Calculated properties

When a nitrogen substitutional on oxygen paired with a fluorine substitutional on oxygen (NO–FO) in tetragonal ZrSiO₄ [I4₁/amd] (charge -1, spin 1/2, about Cs symmetry, nucleus: O with 1 Si at 1.61 Å and 2 Zr at 2.15 to 2.18 Å, 2.15 Å from the atom with the most spin) is calculated with hybrid DFT (HSE06) (remark: this charge is never the stable one), the ¹⁷O hyperfine coupling (Axx + Ayy + Azz)/3 is 6.77 MHz, the anisotropic part b of the ¹⁷O hyperfine interaction (A∥ = a_iso + 2b) is -2.27 MHz, the spin-up minus spin-down electron count in the atom's Voronoi cell is 0.045 electrons, the atomic s spin population ρs (PAW sphere) is -0.001 electrons and the spin-up minus spin-down p occupation in the atom's PAW sphere is 0.003 electrons. When a gallium substitutional on aluminum paired with a gallium substitutional on aluminum (GaAl–GaAl) in corundum (Al₂O₃) (charge +1, spin 1/2, about C1 symmetry, nucleus: O with 2 Al at 1.86 to 1.91 Å and 1 Ga at 2.15 Å, with the most spin) is calculated with DD-PBE0 on HSE06 geometries, the ¹⁷O hyperfine coupling (Axx + Ayy + Azz)/3 is -55.1 MHz, the anisotropic part b of the ¹⁷O hyperfine interaction (A∥ = a_iso + 2b) is -110 MHz, the eQV_zz/h at the ¹⁷O nucleus is -12.3 MHz and the spin-up minus spin-down electron count in the atom's Voronoi cell is 0.704 electrons. When an yttrium substitutional on hafnium paired with a titanium substitutional on hafnium (YHf–TiHf) in hafnon (HfSiO₄) (charge 0, spin 1/2, about C1 symmetry, nucleus: O with 1 Si at 1.67 Å, 1 Ti at 2.18 Å and 1 Y at 2.33 Å, with the most spin) is calculated with hybrid DFT (HSE06), the ¹⁷O hyperfine coupling (Axx + Ayy + Azz)/3 is -68.4 MHz, the anisotropic part b of the ¹⁷O hyperfine interaction (A∥ = a_iso + 2b) is -82.7 MHz, the eQV_zz/h at the ¹⁷O nucleus is -7.61 MHz, the nuclear quadrupole coupling asymmetry η is 0.55, the spin-up minus spin-down electron count in the atom's Voronoi cell is 0.518 electrons and the atomic s spin population ρs (PAW sphere) is 0.012 electrons. We ran DD-PBE0 on HSE06 geometries on a silicon substitutional on zirconium paired with a gallium substitutional on zirconium (SiZr–GaZr) in monoclinic ZrO₂ [P2₁/c] (charge 0, spin 1/2, about C1 symmetry, nucleus: O with 4 Zr at 2.15 to 2.36 Å, 2.51 Å from the atom with the most spin) (remark: a lower, rearranged state exists) and found that its ¹⁷O hyperfine coupling (Axx + Ayy + Azz)/3 is -12.6 MHz, its anisotropic part b of the ¹⁷O hyperfine interaction (A∥ = a_iso + 2b) is -6.55 MHz, its eQV_zz/h at the ¹⁷O nucleus is -0.84 MHz and its spin-up minus spin-down electron count in the atom's Voronoi cell is 0.037 electrons.